With r2SCAN, we obtain for Pt₂Ta₂SiGe [#6] a volume of 15.8 Å³/atom. Calculations on D022 NbAl3 [I4/mmm] with PBEsol yield a density of states within about 0.2 eV of the Fermi level of 0.157 states/eV per atom and a mean Fermi velocity of 2.985 10⁵ m/s. Calculations on HgCdLi₂Cs₂Se₄ [#21] with N12 yield an electron effective mass of 0.18 m_e. With r²SCAN+SOC, we obtain for the point defect Bi(In) in In₂Sc₃Te₆ [#12] (1 in 6) a density of states within about 0.4 eV of the Fermi level of 0.206 states/eV per atom. Calculations on the BiSc₂SbO₈ (010) surface [#65] (10.4 Å film) with MS1 yield a calculated band gap of 1.10 eV. With LDA, we obtain for Mn substituting for Cr in PdCr2Te4 [I41/amd] (1 in 8) (remark: doubtful: it includes the strain energy of another functional's geometry) a substitution energy of -0.01 eV. With optB88-vdW, we obtain for Bi substituting for S in V2CS2 [R-3m] (1 in 14) a density of states within about 0.4 eV of the Fermi level of 0.418 states/eV per atom. With r2SCAN, we obtain for the point defect Ga(Hf) in Hf₂Si [#140] (1 in 16) a density of states within about 0.4 eV of the Fermi level of 0.464 states/eV per atom. Calculations on the (11-20) surface of BaPdAgZn [R3m] (6.7 Å film) with PBEsol yield a work function of 3.25 eV. Calculations on the point defect Zrᵢ⁰ in PtIr₃Zr₂Si₄ [#115] (30-atom cell) with r2SCAN yield a largest shift of a host atom of 0.992 Å. Calculations on the point defect Va(Cd)⁰ in CdK₂CsF₅ [#71] (36-atom cell, from the pure elements) with PBEsol yield a formation energy of 7.24 eV. With HSE06, we obtain for the point defect Ta(Sr) in tetragonal TiSrO₃ [#140] (1 in 8) (remark: doubtful: differences from other cells or methods may come from unequal k-meshes, smearings or other settings) a largest spin moment on one atom of 0.280 μB.